Simulation summary

Calculations on monoclinic Au2CaSnS3Te in Cm, monoclinic with r²SCAN+SOC (remark: doubtful) yield a reciprocal of the direction-averaged inverse hole effective mass of 0.662 mₑ.
With r²SCAN+D3(BJ), we obtain for monoclinic CaThI4Br2 in C2, monoclinic (remark: doubtful) a reciprocal of the direction-averaged inverse hole effective mass of 1.353 mₑ.
With vdW-DF3-opt2, we obtain for tetragonal Cs2CaI2Cl2 in I4/mmm, tetragonal a reciprocal of the direction-averaged inverse hole effective mass of 1.160 mₑ, a VRH shear modulus G of 5.59 GPa, a Hill Young's modulus E_H of 14.93 GPa, a C11 of 31.92 GPa, a C12 of 1.02 GPa and a C13 of 9.01 GPa.
Calculations on rhombohedral Sr4MgTe5 in R-3m, rhombohedral with GAM yield a reciprocal of the direction-averaged inverse hole effective mass of 0.399 mₑ.
Calculations on rhombohedral MgPO3 in R-3, rhombohedral with DFT-r2SCAN yield a reciprocal of the direction-averaged inverse hole effective mass of 2.654 mₑ.
Calculations on rhombohedral TiSiC2 in R3m, rhombohedral with DFT (LDA) (remark: doubtful) yield a reciprocal of the direction-averaged inverse hole effective mass of 1.754 mₑ.
With DFT-PBEsol, we obtain for tetragonal CsLiSe in P4/nmm, tetragonal a reciprocal of the direction-averaged inverse hole effective mass of 0.920 mₑ, a VRH shear modulus G of 12.94 GPa, a Hill Young's modulus E_H of 32.10 GPa, a C11 of 41.16 GPa and a C12 of 10.27 GPa.
With vdW-DF2, we obtain for Bi8Te3S9 in Pm a reciprocal of the direction-averaged inverse hole effective mass of 1.075 mₑ.
Calculations on MgHfO3 in C2/m with DFT-PBEsol (remark: doubtful) yield a reciprocal of the direction-averaged inverse hole effective mass of 2.117 mₑ.
With LMBJ, we obtain for orthorhombic Cs2CaTe2 in Ibam, orthorhombic a reciprocal of the direction-averaged inverse hole effective mass of 1.458 mₑ.
With DFT (LDA), we obtain for RbK3Se2 in P-4m2 a reciprocal of the direction-averaged inverse hole effective mass of 2.268 mₑ.
Calculations on orthorhombic Mg2BeSTe2 in Imm2, orthorhombic with DFT-HSE06 (remark: doubtful) yield a reciprocal of the direction-averaged inverse hole effective mass of 0.420 mₑ.